Computed values

B2GP-PLYP-D3(BJ)//ωB97X-D3(BJ) run on gas-phase dissociation Sn(NMe2) → Sn + NMe2 (remark: not checked against measurements; an atom's spin-orbit lowering may be too small) finished: BDE at 0 K = 2.61 eV
CCSD(T)//ωB97X-D3(BJ) run on gas-phase dedimerization of (CuBr)2 to 2 CuBr (remark: not checked against measurements) finished: BDE at 0 K = 2.44 eV
PBE0-D3(BJ)//ωB97X-D3(BJ) run on reaction SnH2(AsH3)(g) → SnH(AsH3)(g) + H(g) (remark: not checked against measurements) finished: BDE at 0 K = 2.57 eV
B2GP-PLYP-D3(BJ)//ωB97X-D3(BJ) run on gas-phase dissociation SiF3(OEt) → SiF3 + OEt (remark: not checked against measurements; a structure keeps a stray imaginary mode) finished: BDE at 0 K = 5.38 eV
B2GP-PLYP-D3(BJ)//ωB97X-D3(BJ) run on gas-phase dissociation WEtCl5 → WEtCl4 + Cl (remark: not checked against measurements) finished: BDE at 0 K = 2.11 eV
PBE0-D3(BJ)//ωB97X-D3(BJ) run on BH + NH3 dissociation channel of the isolated BH(NH3) molecule (remark: not checked against measurements; a ground state's spin is unsure) finished: BDE at 0 K = 0.86 eV
ωB97M-V//ωB97X-D3(BJ) run on Fe(C4H6)(CO)2 + CO dissociation channel of the isolated Fe(C4H6)(CO)3 molecule, ligand: butadiene (remark: not checked against measurements; the double hybrid and the other functionals disagree; a ground state's spin is unsure) finished: BDE at 0 K = 1.51 eV
r2SCAN-D4//ωB97X-D3(BJ) run on reaction SiH2BrI(g) → SiH2Br(g) + I(g) (remark: not checked against measurements) finished: BDE at 0 K = 3.03 eV
CCSD(T)//ωB97X-D3(BJ) run on reaction CHClI2(g) → CHClI(g) + I(g) (remark: not checked against measurements) finished: BDE at 0 K = 1.86 eV
ωB97M-V//ωB97X-D3(BJ) run on gas-phase dissociation AlMe(OMe)2 → Al(OMe)2 + CH3 (remark: not checked against measurements) finished: BDE at 0 K = 3.72 eV
r2SCAN-D4//ωB97X-D3(BJ) run on gas-phase dissociation TaCl(OEt) → Ta(OEt) + Cl (remark: not checked against measurements; a ground state's spin is unsure) finished: BDE at 0 K = 5.71 eV
CCSD(T)//ωB97X-D3(BJ) run on gas-phase dissociation MeNHNH2 → CH3NHNH + H, parent molecule: methylhydrazine (remark: not checked against measurements) finished: BDE at 0 K = 3.43 eV
ωB97M-V//ωB97X-D3(BJ) run on gas-phase dissociation RhCp(NCMe) → Rh(NCMe) + Cp, NCMe: acetonitrile (remark: not checked against measurements) finished: BDE at 0 K = 3.01 eV
B2GP-PLYP-D3(BJ)//ωB97X-D3(BJ) run on the gas-phase dissociation Ga(NHMe)3 → Ga(NHMe)2 + NHMe (remark: not checked against measurements) finished: BDE at 0 K = 3.51 eV
B2GP-PLYP-D3(BJ)//ωB97X-D3(BJ) run on gas-phase dissociation PH2Me → PH2 + CH3 (remark: not checked against measurements) finished: BDE at 0 K = 2.92 eV
PBE0-D3(BJ)//ωB97X-D3(BJ) run on gas-phase dissociation TiEtCl3 → TiCl3 + C2H5 (remark: not checked against measurements) finished: BDE at 0 K = 2.04 eV
B2GP-PLYP-D3(BJ)//ωB97X-D3(BJ) run on reaction TiOCl2(g) → TiCl2(g) + O(g) (remark: not checked against measurements) finished: BDE at 0 K = 6.83 eV
CCSD(T)//ωB97X-D3(BJ) run on gas-phase dissociation ZrCl2(OMe) → ZrCl(OMe) + Cl (remark: not checked against measurements; a ground state's spin is unsure) finished: BDE at 0 K = 5.41 eV
B2GP-PLYP-D3(BJ)//ωB97X-D3(BJ) run on gas-phase dissociation BMe2(PH3) → BMe2 + PH3 (remark: not checked against measurements) finished: BDE at 0 K = 0.90 eV
PBE0-D3(BJ)//ωB97X-D3(BJ) run on reaction Mo(O)H2(g) → MoH2(g) + O(g) (remark: not checked against measurements) finished: BDE at 0 K = 6.16 eV
PBE0-D3(BJ)//ωB97X-D3(BJ) run on gas-phase dissociation SeCl(NMe2) → Se(NMe2) + Cl (remark: not checked against measurements) finished: BDE at 0 K = 2.57 eV
ωB97M-V//ωB97X-D3(BJ) run on the gas-phase dissociation Zr(iPr)Cl3 → Zr(iPr)Cl2 + Cl (remark: not checked against measurements) finished: BDE at 0 K = 5.03 eV
r2SCAN-D4//ωB97X-D3(BJ) run on gas-phase dissociation Mo(PMe3) → Mo + PMe3 (remark: not checked against measurements; a ground state's spin is unsure) finished: BDE at 0 K = 0.45 eV
CCSD(T)//ωB97X-D3(BJ) run on gas-phase dissociation RuMe(CO)2 → RuMe(CO) + CO (remark: not checked against measurements) finished: BDE at 0 K = 1.61 eV
ωB97M-V//ωB97X-D3(BJ) run on the gas-phase dissociation MoCl(CO) → MoCl + CO (remark: not checked against measurements) finished: BDE at 0 K = 1.33 eV
PBE0-D3(BJ)//ωB97X-D3(BJ) run on gas-phase dissociation IrCp(CNMe) → Ir(CNMe) + Cp, CNMe: methyl isocyanide (remark: not checked against measurements; a ground state's spin is unsure) finished: BDE at 0 K = 3.17 eV
B2GP-PLYP-D3(BJ)//ωB97X-D3(BJ) run on reaction IrOF4(g) → IrF4(g) + O(g) (remark: not checked against measurements) finished: BDE at 0 K = 2.99 eV
B2GP-PLYP-D3(BJ)//ωB97X-D3(BJ) run on CF3CH2 + OH dissociation channel of the isolated CF3CH2OH molecule, parent molecule: 2,2,2-trifluoroethanol (remark: not checked against measurements) finished: BDE at 0 K = 3.93 eV
PBE0-D3(BJ)//ωB97X-D3(BJ) run on gas-phase dissociation AsHMe → AsMe + H (remark: not checked against measurements) finished: BDE at 0 K = 2.82 eV
ωB97M-V//ωB97X-D3(BJ) run on reaction ZnS(g) → Zn(g) + S(g) (remark: not checked against measurements) finished: BDE at 0 K = 1.33 eV
PBE0-D3(BJ)//ωB97X-D3(BJ) run on reaction YH3(g) → YH2(g) + H(g) (remark: not checked against measurements) finished: BDE at 0 K = 2.89 eV
PBE0-D3(BJ)//ωB97X-D3(BJ) run on reaction GaH2(NH2)(g) → GaH(NH2)(g) + H(g) (remark: not checked against measurements) finished: BDE at 0 K = 3.34 eV